DFT results

brookite TiO2 with 2 In for Ti and 1 O vacancy in 8 formula units, lowest arrangement found, stress-free, space group P-1; r²SCAN+rVV10 (remark: not checked against measurements; the brookite cell's phonons weren't tested); mean titanium–ligand distance: 1.882 Å; Ti effective coordination number: 4.7; mean indium–ligand distance: 2.151 Å; In effective coordination number: 5.9
anatase TiO2 supercell of 12 formula units with 2 Ti replaced by Dy and 1 O vacancy, most stable arrangement identified, P1 cell fully relaxed at 0 GPa; r²SCAN+rVV10 (remark: not checked against measurements; the anatase cell is partly reconstructed); mean titanium–ligand distance: 1.914 Å; shortest Ti–X bond (X = any bonded atom): 1.798 Å; Ti effective coordination number: 5.1; greatest distance of any Ti atom from its ideal site: 0.67 Å; mean dysprosium–ligand distance: 2.295 Å; shortest Dy–X bond (X = any bonded atom): 2.159 Å